crystal, case, functional, remark, result
gaseous CoCp(CO)(SMe2), name: carbonyl(cyclopentadienyl)(dimethyl sulfide)cobalt, ωB97M-V//ωB97X-D3(BJ), a ground state's spin is unsure, energy change of the cation on relaxation from the neutral geometry -0.38 eV
gaseous Pt(CO)2(PMe3), name: dicarbonyl(trimethylphosphine)platinum, ωB97M-V//ωB97X-D3(BJ), -, energy change of the cation on relaxation from the neutral geometry -0.87 eV; energy of the relaxed anion relative to the anion at the neutral geometry -0.12 eV
gaseous As(iPr)3, name: triisopropylarsine, ωB97M-V//ωB97X-D3(BJ), -, energy change of the cation on relaxation from the neutral geometry -0.58 eV
gaseous GaMe3(thf), name: trimethyl(tetrahydrofuran)gallium, ωB97M-V//ωB97X-D3(BJ), -, energy change of the cation on relaxation from the neutral geometry -1.13 eV
gaseous Zr(OMe)4(NCMe), name: (acetonitrile)tetramethoxozirconium, ωB97M-V//ωB97X-D3(BJ), -, energy change of the cation on relaxation from the neutral geometry -1.05 eV